Calculations on CoPd2Ti (No. 123) with MS2 yield a heat of formation of -0.5 eV/atom.
Calculations on CuNiPdSb (No. 47) with N12 yield a lowest zone-centre optic mode frequency (negative when imaginary) of 55.61 cm-1.
Calculations on ZnFeMnMo (No. 216) (under biaxial strain of -4.5% in the (001) plane, other dimensions fixed) with PBEsol+DMFT yield a largest paramagnetic-state d-shell local moment at long times of 0.668 μB, a max. instantaneous d moment of 1.997 μB and a quasiparticle mass renormalization of 1.560.
With DFT-LDA, we obtain for GaMgB4 (No. 191) (remark: doubtful: it includes the strain energy of another functional's geometry) a heat of formation of 0.1 eV/atom.
Calculations on Sc6S2OSe6 (No. 44) with SevenNet-0 (machine-learned potential) yield a G_H of 8.31 GPa, a Hill-averaged Young's modulus of 20.94 GPa, an isotropic Poisson ratio (VRH) of 0.259, a polycrystalline longitudinal sound velocity of 3.018 km s⁻¹, a v_t (polycrystal) of 1.720 km s⁻¹ and a Debye temperature from elastic constants of 178.4 K.
Calculations on SiSn (No. 156) ((0001) biaxial strain, ε = -0.75%) with GFN1-xTB (tight binding) yield a volume of 27 Å³ per atom.
Calculations on Zn4SbP3Br4 (No. 8) with PET-OMAD-S+D3(BJ) (machine-learned potential) yield a G_H of 18.27 GPa, a Hill-averaged Young's modulus of 46.11 GPa and an isotropic Poisson ratio (VRH) of 0.262.
Calculations on Ir3WO8 (Immm) with DFT (PBEsol) yield a heat of formation of -1.2 eV/atom.